Calculated properties

CdCuLaP2 in P3m1, trigonal, gap: HSE06, wavelength: 589, thickness: 500; r²SCAN with independent particles and HSE06's gap; electronic permittivity by independent particles: 12.59
Ba2BiCl in R-3m, gap: own, wavelength: 2000, thickness: 500; r²SCAN+rVV10 with independent particles and r²SCAN+rVV10's gap; electronic permittivity by independent particles: 7.74